SRO (SrRuO₃) (No. 167), (0001)-oriented surface, terminated by a half layer of Ru, with SrO₃ beneath by DFT (r2SCAN) → tensile surface stress averaged over directions -0.6 N/m